DFT results

When Na3Ni7Al6O24 (space group Amm2, no. 38) is calculated with DFT-HSE06, the V/N is 10.9 Å³/atom.
We ran DFT-HSE06 on FeCrO3 (space group C2/m, no. 12) and found that its V/N is 10.7 Å³/atom.